First-principles data

Crystal & System & Functional & Remark & m*$_{opt}$ (holes) [m0] & Intraband plasma frequency [eV] \\
\hline
BAs (F-43m) with 6.25% of the As atoms replaced by Si (2.3×10²¹ cm⁻³) & periodic array of neutral dopants, at the undoped r2SCAN lattice, no spin-orbit coupling & HSE06 on r²SCAN geometries & this method missed its lab check & 0.381 & 2.87 \\
Be-doped InAlP$_{2}$ (P-4m2, 3.12% of In sites substituted, 3.4×10²⁰ cm⁻³) & ordered alloy, periodic array of neutral dopants, at the undoped r2SCAN lattice, no spin-orbit coupling & TASK on r²SCAN geometries & the same calculation in HSE06 missed its lab check & 0.588 & 0.893 \\
2H-MoS$_{2}$:N (P63/mmc, [N] = 5.8×10²⁰ cm⁻³, 1.56% of S sites) & bulk layered crystal, periodic array of neutral dopants, at the undoped r2SCAN+rVV10 lattice, no spin-orbit coupling & r²SCAN on r²SCAN+rVV10 geometries & the same calculation in HSE06 missed its lab check; the mass is rough, as the band is strongly mixed & 1.04 & 0.875 \\
zinc-doped γ-InSe, R3m, with Zn substituting for 6.25% of the In atoms (1.1×10²¹ /cm³) & bulk layered crystal, periodic array of neutral dopants, site beside 3 Se and 1 In (in its layer's lower half, along z), at the undoped r2SCAN+rVV10 lattice, site symmetry 3m, no spin-orbit coupling & r²SCAN on r²SCAN+rVV10 geometries & the same calculation in HSE06 missed its lab check; another form is close in energy, and other methods may prefer it; the mass is rough, as the band is strongly mixed & 0.675 & 1.47 \\